| Crystal | Space group | System | Functional | Result | experimental value |
|---|---|---|---|---|---|
| H6NiPdRb2 | P-3m1, trigonal | keeping the K2PdNiH6 lattice | HSE06 | c33 153.6 GPa; c44 5.88 GPa; Hill-averaged Poisson ratio 0.331; polycrystalline longitudinal sound velocity 3.669 km s⁻¹; shear sound speed (polycrystalline) 1.844 km s⁻¹; Θ_D (elastic) 256.0 K | - |
| β-zinc molybdate | - | - | PBEsol | formation energy -1.9 eV per atom | ZnMoO4 (P-1): formation enthalpy = -1139.7 kJ/mol, or -1.9687 eV/atom |